DFT results

Crystal & Symmetry & Case & Method & Result \\
\hline
GdPd2In & Fm-3m & 155Gd Mössbauer spectrum & DFT-r2SCAN & Gd isomer shift relative to the SmPd$_3$ source 0.27 mm/s \\
potassium gadolinium niobium chloride KGdNb$_6$Cl$_{18}$ & R3, no. 146 & 155Gd Mössbauer resonance & r2SCAN+rVV10 & Gd isomer shift relative to the SmPd$_3$ source 0.54 mm/s; e²qQ for Gd -0.43 mm/s; V$_{zz}$(Gd) -0.97 ×10²¹ V/m²; electric field gradient asymmetry η at the gadolinium nucleus 0.00 \\
gadolinium osmium oxide Gd$_6$OsO$_{12}$ & R$\bar{3}$, no. 148 & 155Gd Mössbauer resonance & DFT-r2SCAN & Gd isomer shift relative to the SmPd$_3$ source 0.52 mm/s \\
GdCuZn$_2$ intermetallic & Cmcm, no. 63 & 155Gd Mössbauer resonance & DFT-r2SCAN & Gd isomer shift relative to the SmPd$_3$ source 0.34 mm/s; e²qQ for Gd 2.79 mm/s; V$_{zz}$(Gd) 6.35 ×10²¹ V/m²; electric field gradient asymmetry η at the gadolinium nucleus 0.87 \\